The scandium self-interstitial (Sc_i) in half-Heusler ScAuSn [F-43m, No. 216] was studied in HSE06 (remark: further charges may be stable), where its ε(3+/2+) − E_v equals 0.14 eV, its E_c − ε(3+/2+) equals 0.17 eV, its ε(2+/1+) − E_v equals 0.23 eV, its E_c − ε(2+/1+) equals 0.07 eV, its ε(1+/0) − E_v equals 0.29 eV and its E_c − ε(1+/0) equals 0.02 eV.
the MoNiP(0001) surface [P-62m, No. 189] (outermost layer Ni3P2, subsurface Mo3P and, on the other side, outermost layer Mo3P, subsurface Ni3P2) was studied in r²SCAN, where its surface energy averaged over both terminations equals 2.40 J/m² and its directionally averaged mean tensile surface stress f equals 2.4 N/m.
N on O's site next to Si on Al's site in α-Al2O3 [R-3c] was studied in r²SCAN, where its pairing energy for N_O•• + Si_Al• ⇌ (N_O–Si_Al)••• (energy released on pairing) equals -0.53 eV, its pairing energy for N_O• + Si_Al• ⇌ (N_O–Si_Al)•• (energy released on pairing) equals -0.30 eV, its pairing energy for N_O× + Si_Al• ⇌ (N_O–Si_Al)• (energy released on pairing) equals 0.41 eV, its pairing energy for N_O′ + Si_Al• ⇌ (N_O–Si_Al)× (energy released on pairing) equals 1.11 eV and its pairing energy for N_O′ + Si_Al′ ⇌ (N_O–Si_Al)′′ (energy released on pairing) equals 0.61 eV.
Within r²SCAN+U+rVV10, the CoSeO4·5H2O(011) surface [P-1, No. 2] (outermost layer O (out of OH2), subsurface 2 H (out of OH2) and H) is found to have an O surface-atom displacement along the outward normal, referenced to the slab center of -0.14 Å.
The fluorine-hydrogen pair (F_O–H_i) in sinoite (disilicon dinitride oxide) was studied in HSE06 (remark: the host may rearrange around F_O–H_i(0)), where its μ_spin(q = 0) equals 0 μB.
Within HSE06, a random alloy of Hf0.75Zr0.25Se3 [P21/m] is found to have an E_g to the CB edge at the BZ-boundary k-point (0.5, 0, −0.5) of 1.03 eV and an E_g to the CB edge at the BZ-boundary k-point (0, 0, 0.5) of 1.33 eV.
Within HSE06, Ba on Hf's site next to a vacancy of O in monoclinic HfO2 [P21/c] (remark: shallow levels aren't counted) is found to have a lowest charge at which the defect is stable of -3 e.
Within r²SCAN, the (010) face of lithium hydrogen selenite (LiHSeO3) [P2_12_12_1, No. 19] (outermost layer O, subsurface O and LiH) is found to have a surface energy σ of 0.32 J/m².